rhombohedral ScGa₃O₆ (space group No. 146) by r2SCAN -> me* 0.34 m₀
tetragonal CsReS₄ (space group No. 141) by PBEsol -> me* 0.93 m₀
monoclinic MgZrTa₂O₈ (space group No. 3) by PBEsol (remark: doubtful) -> me* 1.29 m₀
trigonal ordered Ge₁.₅Si₁.₅N₄ (space group No. 159), +3% biaxial strain in the (0001) plane, other dimensions held by r2SCAN -> me* 0.34 m₀
hexagonal ordered Sn₀.₅Si₀.₅C (space group No. 186), +4.5% shear strain between [1-100] and [0001] by PBE (remark: doubtful) -> me* 0.32 m₀
defect chalcopyrite CdGa2Te4 (space group I-4) by PBE -> me* 0.11 m₀
rhombohedral ordered In₁.₅Al₀.₅O₃ (space group No. 146) by r2SCAN -> me* 0.22 m₀
hexagonal ordered InGa₀.₅Al₀.₅S₃ (space group No. 187), at 0.5 GPa by GLLB-SC -> me* 0.19 m₀
hexagonal Sc₂LuAlO₆ (space group No. 187), at 6 GPa by LAK -> me* 0.61 m₀
orthorhombic SnGe₂N₄ (space group No. 74), +2% biaxial strain in the (001) plane by PBEsol -> me* 0.14 m₀
trigonal In₃AlGa₂P₆ (space group No. 157) by PBE+D4 -> me* 0.13 m₀
cubic ordered CdTe₀.₇₅Se₀.₂₅ (space group No. 215) by PBEsol -> me* 0.05 m₀
monoclinic ordered Sn₀.₅Si₀.₅O₂ (space group No. 9) by r2SCAN -> me* 0.53 m₀
monoclinic CdMnS₂ (space group No. 8), +2.4% uniaxial strain along [100] by PBE -> me* 0.24 m₀
Mg3Zn2Cd3Se8 (space group Pm) by PBE -> me* 0.11 m₀
monoclinic SnSi₅Ge₆ (space group No. 8), +1.2% uniaxial strain along [100] by PBE (remark: doubtful: the gap is so narrow that the bands may be inverted) -> me* 0.14 m₀
trigonal ordered MgBr₁.₅I₀.₅ (space group No. 156) by LDA -> me* 0.27 m₀
orthorhombic ordered PbTi₀.₅Hf₀.₅O₃ (space group No. 38) by PBE (remark: doubtful) -> me* 1.05 m₀
CdMgZn2Se4 (space group P-42m) by PBEsol -> me* 0.10 m₀
trigonal Mg₃CdZn₂S₆ (space group No. 156) by PBE -> me* 0.20 m₀
ZrTiO4 (space group Pmmm), +2% uniaxial strain along [001] by r2SCAN (remark: doubtful) -> me* 1.16 m₀
defect chalcopyrite zinc gallium sulfide, -0.5% uniaxial strain along [100] by PBEsol -> me* 0.22 m₀
baddeleyite-type TiO2 (space group P21/c) by optB88-vdW -> me* 2.00 m₀; vs experiment: TiO2 (anatase, I41/amd): electron mass 1 m_e (smallest effective mass, slightly oxygen-deficient)
NiAs-type baria, -2.4% uniaxial strain along [1-100] by PBEsol (remark: doubtful) -> me* 0.52 m₀; vs experiment: unstrained BaO (phase not stated): electron mass 0.86 m_e (500 to 700 K, polaron, Hall mobility)
LaLuCu2O4 (space group C2/m) by PBE -> me* 0.72 m₀
rhombohedral Cs₄BaBr₆ (space group No. 167), +3.6% uniaxial strain along [11-20] by r2SCAN -> me* 0.40 m₀
rhombohedral Li₂PBiO₆ (space group No. 146) by PBEsol -> me* 0.54 m₀
monoclinic Na₃In₂CoO₆ (space group No. 12) by LDA (remark: doubtful) -> me* 4.52 m₀
orthorhombic Al₃AsSb₂ (space group No. 44) by LDA -> me* 0.36 m₀
hexagonal Sc₂ZnSnO₆ (space group No. 187) by PBEsol -> me* 0.45 m₀
Ga2SeS (space group P-6m2) by GLLB-SC -> me* 0.21 m₀
trigonal YLuAl₂O₆ (space group No. 164), +0.8% biaxial strain in the (0001) plane by PBE (remark: doubtful) -> me* 0.06 m₀